Calculated properties

Cu2GeO3 (space group Cc)
functional: r2SCAN+D3(BJ)
remark: doubtful
m_h* (harmonic average over directions): 3.569 mₑ

SrIrCuZn (space group R3m), (11-20) surface, 8.6 Å film
functional: optB88-vdW
vacuum work function: 3.80 eV

Nb3B2 (space group P4/mbm), bromine-for-boron substitution, 1 in 12
functional: rev-vdW-DF2
density of states N(E) averaged over approximately E_F ± 0.4 eV: 0.338 states/eV per atom

Ta2VFe3 (space group P63/mmc)
functional: PBEsol
elastic modulus C13: 171.7 GPa
elastic modulus C33: 265.6 GPa
elastic modulus C44: 73.35 GPa
max. atomic spin moment m_s: 0.836 μ_B
Poisson's ratio (Voigt–Reuss–Hill average): 0.336
longitudinal wave speed c_L in a polycrystal: 5.249 km s⁻¹

Fe6Co6NiPd (space group Amm2)
functional: PBEsol
volume: 11.2 Å3/atom

ZrAuIn, film, in (10-10) orientation,, about 12 Å thick (on the ordered crystal's own axes), with Ag for the outermost Au
functional: LDA
density of states N(E) averaged over approximately E_F ± 0.2 eV: 0.837 states/eV per atom

YAlI (space group C2/m)
functional: rev-vdW-DF2
unit-cell parameter a: 7.369 Å
unit-cell parameter b: 4.256 Å
c-axis length: 11.32 Å
ρ: 4.542 g/cc
average nearest-neighbor distance: 2.896 Å
average nearest-neighbor distance around Al (CN = 3): 2.493 Å

Cs3OsO4 (space group I4/mmm), neutral Cs vacancy (4-fold site), 32-atom cell, from the pure elements
functional: WC
remark: doubtful: it includes the strain energy of another functional's geometry
formation enthalpy: 1.76 eV

Pd7CuP2 (space group I4/mmm)
functional: PET-MAD-S 1.6 (machine-learned potential)
volume: 14.8 Å3/atom

Hf3ZrCN2(11-20) surface (space group R3m), 6.4 Å film
functional: PBEsol
density of states N(E) averaged over approximately E_F ± 0.2 eV: 0.642 states/eV per atom

ordered GeS0.125Se0.25Te0.625 (space group P1), bismuth-for-tellurium substitution (site 1 of 5), 1 in 10
functional: HSE06
remark: doubtful: the cells may differ in a second way, such as a distortion that only some of them made, so their differences needn't come from the stated change
calculated widest band gap in the vicinity of the Fermi level: 0.375 eV

Sc3AsS2 (space group P-3m1), silicon-for-arsenic substitution, 1 in 4
functional: LDA
ΔE_sub: 1.56 eV

ordered RbPt2Se1.5S1.5 (space group P1)
functional: HSE06
effective mass of electrons: 0.43 mₑ

Ta5W2(0001) surface (space group R-3m), 19.5 Å film
functional: PBEsol
density of states N(E) averaged over approximately E_F ± 0.2 eV: 1.049 states/eV per atom

Na3Mn2SbO6 (space group C2/m)
functional: r2SCAN+rVV10
max. atomic spin moment m_s: 4.370 μ_B

MgTi4S8 (space group R-3m), chlorine-for-sulfur substitution (3-fold site), 1 in 32
functional: LDA
density of states N(E) averaged over approximately E_F ± 0.4 eV: 0.502 states/eV per atom

RuAl2 (space group I4/mmm), arsenic-for-aluminum substitution, 1 in 18
functional: r2SCAN
unit-cell parameter a: 3.148 Å
c-axis length: 8.359 Å
average distance from the dopant site to its 14 nearest neighbors: 2.816 Å
relative change in volume per atom: 0.646 %

VSn4S3Se7 (space group P3m1), indium-for-tin substitution (site 2 of 4), 1 in 12
functional: rVV10
density of states N(E) averaged over approximately E_F ± 0.4 eV: 0.424 states/eV per atom
spin polarisation near the Fermi level: 38.49 %
max. atomic spin moment m_s: 1.477 μ_B

Ba3Rh7B2 (space group C2/m), neutral B vacancy, 36-atom cell
functional: r2SCAN
density of states N(E) averaged over approximately E_F ± 0.4 eV: 0.844 states/eV per atom

Ag2InBS4 (space group I-4), (100) surface, 8.3 Å film
functional: r2SCAN+D4
ionization potential: 5.84 eV

Ba6O5F (space group C2/m), arsenic-for-oxygen substitution (site 2 of 3), 1 in 15
functional: r2SCAN
ΔE_sub: 3.77 eV

ordered Ge0.25Si0.75 (space group Pm), neutral silicon vacancy (site 11 of 12), 32-atom cell
functional: PBEsol
remark: doubtful
net μ_spin per cell: 0.295 μ_B
max. atomic spin moment m_s: 0.038 μ_B

ScMoO2 (space group R-3m)
functional: PBEsol
lowest optical-branch frequency at the BZ center (negative for an imaginary mode): 157.7 cm⁻¹

LaCdInGaAl4 (space group P4mm)
functional: WC
remark: doubtful: the cell and its end members may not have kept one structure
excess enthalpy over a mechanical mixture of P4/mmm LaCdGa2Al4 and P4/mmm LaCdIn2Al4: 3.258 meV atom⁻¹